Calculated properties

AuCaSr2 (Pnma)
functional: PBEsol
DOS within ~0.4 eV of E_F: 0.930 states/eV per atom

CuTiHf (I4mm)
functional: HSE06
calculated VBM–CBM gap: 0.00 eV

Nb6Pd3S16Br2 (Cm), close pair
functional: optB88-vdW
remark: doubtful: it includes the strain energy of another functional's geometry
pair interaction energy E_int (negative values indicate attraction): -0.263 eV

Pd4In3 (R-3), Al substituting for In, 1 in 12
functional: PET-OMat-S (machine-learned potential)
energy of substitution: -0.78 eV

In2CuAu8 (Immm)
functional: HSE06
DOS within ~0.4 eV of E_F: 0.264 states/eV per atom

TaHfTiSe6 (P3m1), neutral missing Se atom (site 3 of 6), 36-atom cell
functional: rev-vdW-DF2
DOS within ~0.4 eV of E_F: 0.492 states/eV per atom

La3PdGa3Ge2 (P-62m), Bi substituting for Ge, 25% Bi
functional: AM05
DOS within ~0.4 eV of E_F: 0.481 states/eV per atom

Ni8Mo (100) (I4/mmm), 14.9 Å film
functional: HSE06
remark: doubtful: the cells may be in different spin or electronic states, so their differences needn't come from the stated change
work function φ: 4.76 eV

Bi2TiZr6 (P-62m), Zr-site Hf (14-fold site), 8.33% Hf
functional: r2SCAN+SOC
DOS within ~0.4 eV of E_F: 0.736 states/eV per atom

RbNiBr3 (P63/mmc), neutral F interstitial, 30-atom cell
functional: DD-PBE0
remark: not the ground state; doubtful: the run may have ended in a false, metastable or unconverged electronic or spin state
calculated largest gap near E_F: 2.059 eV
maximum site-projected spin moment: 1.576 μ_B

BiIn4 (010) (C2/m), 9.4 Å film
functional: rMS-RPBEl
calculated VBM–CBM gap: 0.00 eV

Ag2GeS3 (100) (Imm2), 5.7 Å film
functional: PBEsol
γ_surf: 0.32 J/m^2

CdRb2F2Cl2, thin film exposing the (100) face, about 9 Å thick (on the ordered crystal's own axes), with Zn for the outermost Cd
functional: PBEsol
calculated VBM–CBM gap: 3.67 eV

Ir2WTi3 (110) (P4/mmm), 8.8 Å film
functional: HSE06
DOS within ~0.2 eV of E_F: 0.592 states/eV per atom

BaRhAl6 (P4/mmm), neutral Al-on-Rh antisite, 32-atom cell, from the pure elements
functional: r2SCAN+SOC
remark: doubtful
formation energy: 2.16 eV

VZrHf5N7 (R3m), N-site O (site 6 of 7), 14.3% O
functional: r2SCAN
remark: not the ground state; doubtful
lattice constant a: 3.175 angstrom
lattice parameter c: 54.23 angstrom
mean dopant-site bond length (CN = 6): 2.322 angstrom
lattice volume change on a per-atom basis: 0.119 %